Simulation summary

With PBEsol + defect scattering theory, we obtain for an interstitial N atom in tetragonal LaSi2 (I4_1/amd, No. 141) (remark: not checked against measurements; another form has nearly the same energy) an isotropic average of the dilute-limit defect resistivity per at.% of 16.8 μΩ cm per at.%.

With DFT (r2SCAN), we obtain for an O atom (bonded to 4 In; 3.88 Å from the defect) at an O vacancy holding one H (charge -1; as H on metal; the missing O was bonded to 2 In and 2 Ga; nearest metals Ga at 2.0 Å, In at 2.1 Å, In at 2.2 Å, Ga at 2.2 Å and In at 3.5 Å) in a-InGaZnO (In:Ga:Zn = 3:2:1) (remark: not checked against measurements; a learned potential made the glass; metals trap two of the electrons, and in HSE06 such forms are almost never as stable as charge +1; without the cell's charged background, about 0.2 eV higher per unit of positive charge; with the core hole its sign may differ) an initial-state O 1s binding energy relative to the average for oxygen in the defect-free film of -0.37 eV and an initial-state ΔBE(O 1s) vs. the same atom without the defect of 0.08 eV.

Calculations on a 2-atom Cu cluster on α-cristobalite SiO2(101) with 4.9 single silanols per nm² (lowest form found, unreacted with the surface) with rev-vdW-DF2 (remark: the same calculation in r2SCAN+rVV10 missed its lab check) yield an energy gain per atom on clustering of isolated adatoms (positive if clustering is favorable) of 1.19 eV, an energy required to detach a single atom from the cluster onto the bare surface as an isolated adatom of 2.38 eV, an energy per atom above the bulk-metal reference of 1.95 eV and a binding energy per atom relative to free atoms (positive = bound) of 1.65 eV.

With PBEsol on HSE06 geometries, we obtain for an oxygen–hafnium divacancy (V_{O}–V_{Hf}) in baddeleyite-type HfO2 (charge -3, spin 1/2, on the O site with 3 Hf at a mean 2.08 Å, about C1 symmetry, nucleus: O with 3 Hf at 2.05 to 2.11 Å, 2.11 Å from the atom with the most spin) a ¹⁷O isotropic hyperfine coupling constant of -6.56 MHz, an axial component of the ¹⁷O hyperfine tensor, (A∥ − A_iso)/2 of -3.28 MHz, a ¹⁷O quadrupolar coupling constant CQ of -1.01 MHz and a net unpaired spin inside the atomic Voronoi polyhedron of 0.059 electrons.